compound; space group; case; method; computed Eg(surface) [eV]
(001) tetragonal barium peroxide surface; I4/mmm; terminated by O over Ba; DFT (r2SCAN); 2.69